alpha-Ce in Fm-3m by r2SCAN => bare plasma frequency ω_pl 4.69 eV, RMS Fermi velocity 3.74 ×10⁵ m/s, ρ_0λ product 9.46 ×10⁻¹⁶ Ω m²